Calculated properties

TiB2 (titanium diboride) (space group P6/mmm, #191), Mg_{Ti} defect / PBEsol on r²SCAN geometries (remark: not checked against measurements; may not be converged with the cell's size) / Mg impurity formation energy, referenced to bulk Mg and bulk Ti: 3.36 eV
TiSi (titanium monosilicide) (space group Pnma, #62), Ga_{Ti} defect, rich limits set by the pure elements or spontaneous vacancies, ignoring other compounds / r²SCAN (remark: not checked against measurements) / solution energy of Ga under Ti-rich conditions, relative to bulk Ga: 3.85 eV / solution energy of Ga under Si-rich conditions, relative to bulk Ga: 2.24 eV
RhSi (space group Pnma), Li on Si's site, rich limits set by the pure elements or spontaneous vacancies, ignoring other compounds / r²SCAN (remark: not checked against measurements) / solution energy of Li under Rh-rich conditions, relative to bulk Li: -0.04 eV / solution energy of Li under Si-rich conditions, relative to bulk Li: 1.65 eV
excess Ni atom in non-crystalline Si4O5N2, charge -1, Fermi level at mid-gap, mean over cells' lowest sites / HSE06 on r²SCAN geometries (remark: not checked against measurements; a learned potential made the glass) / E_sol vs. isolated Ni atom: -2.11 eV
Mo3Si (trimolybdenum silicide) (space group Pm-3n, #223), Ca_{Mo} defect, rich limits set by the pure elements or spontaneous vacancies, ignoring other compounds / r²SCAN (remark: not checked against measurements) / solution energy of Ca under Mo-rich conditions, relative to bulk Ca: 2.90 eV / solution energy of Ca under Si-rich conditions, relative to bulk Ca: 2.46 eV
MoN (space group Pnma), interstitial S, most stable site, S takes a site of N and pushes that atom out, S next to 6 Mo and 7 N, host N displaced off the lattice sites, S taken from S2 gas / r²SCAN (remark: not checked against measurements; the defect's cell may have distorted, which slightly raises its energy; the small cell strains the interstitial, raising its energy) / dissolution energy neglecting zero-point vibrations: 3.44 eV / heat of solution with zero-point correction: 3.50 eV
Mo3Al (space group Pm-3n), K on Al's site / RPBE on r²SCAN geometries (remark: not checked against measurements) / K impurity formation energy, referenced to bulk K and bulk Al: 8.54 eV
an extra Rh atom in borophosphosilicate glass with three B and two P to 14 Si, charge -1, Fermi level at mid-gap, mean over cells' lowest sites / r²SCAN (remark: not checked against measurements; the glass is a bond-switching model) / incorporation energy with respect to bulk Rh: 4.03 eV / E_sol vs. isolated Rh atom: -1.38 eV
Ta (tantalum metal) (space group P42/mnm, #136), Ag_{Ta} defect, the lowest of the inequivalent sites / r²SCAN (remark: not checked against measurements) / heat of solution of Ag from bulk silver: 0.79 eV
MoP (space group P-6m2), C trapped at a vacancy of P, C next to 6 Mo, including the vacancy's formation, C taken from CH4 with release of H2, removed P referred to the pure element / r²SCAN (remark: not checked against measurements) / dissolution energy neglecting zero-point vibrations: 3.68 eV / heat of solution with zero-point correction: 3.09 eV
excess Mo atom in non-crystalline Hf2Si2O5N2, charge +3, Fermi level at mid-gap, mean over cells' lowest sites / PBEsol on r²SCAN geometries (remark: not checked against measurements; a learned potential made the glass) / incorporation energy with respect to bulk Mo: 2.65 eV / E_sol vs. isolated Mo atom: -4.47 eV
Nb4N3 (niobium nitride) (space group I4/mmm, #139), F bound to the N vacancy, the lowest of the inequivalent N sites, F next to 6 Nb, including the vacancy's formation, F taken from F2 gas, removed N referred to the pure element / PBEsol on rescaled r²SCAN geometries (remark: not checked against measurements) / dissolution energy neglecting zero-point vibrations: 0.62 eV / solution energy including r2SCAN zero-point energy: 0.64 eV